DFT results

According to r2SCAN, the (210) orthorhombic ZrMoSi surface [No. 62] (remark: on (210), next to Mo and Zr) has an energy of NH3's fragments side by side in r2SCAN of -2.16 eV.
According to r2SCAN, the (111) fluorite-type CoSi2 surface [No. 225] (remark: on (111), N next to Co and Si, H to Co) has an energy of NH3's fragments side by side in r2SCAN of -1.46 eV.
According to r2SCAN, the (20-1) surface of V5Se4 [C2/m] (remark: on (20−1), N next to V, H to Se) has an energy of NH3's fragments side by side in r2SCAN of 1.83 eV.
According to r2SCAN, the (100) TiN surface (remark: on (100), N next to Ti, H to N) has an energy of NH3's fragments side by side in r2SCAN of 0.21 eV.